Simulation summary

Crystal & Symmetry & System & Method & Electron work function [eV] \\
\hline
FeCo6Al3 & P21/m & (10-2) surface & DFT (r2SCAN) & 4.81 \\
(012) Ni3CoGe4 surface & P2_1/m & nonmagnetic calculation & RPBE & 4.43 \\
Mo2Ni3Si & P63/mmc & (10-10) surface & DFT (r2SCAN) & 4.57 \\
(10-10) La5Sb3 surface & P6_3/mcm & - & DFT (r2SCAN) & 3.39 \\